At the PET-OMAD-S (machine-learned potential) level, calcium copper phosphide (CaCu₄P₂) (space group No. 166) shows a Voigt–Reuss–Hill shear modulus of 29.71 GPa, a modulus of elasticity (Hill average) of 80.92 GPa, a C11 of 191.9 GPa, a C12 of 91.88 GPa, a C13 of 46.17 GPa and a C33 of 146.9 GPa. At the PET-OMAD-S (machine-learned potential) level, calcium gallium selenide (CaGa₂Se₄) (space group No. 97) shows a Voigt–Reuss–Hill shear modulus of 21.72 GPa, a modulus of elasticity (Hill average) of 54.28 GPa, a C11 of 50.82 GPa, a C12 of 29.27 GPa, a C13 of 17.63 GPa and a C33 of 101.5 GPa.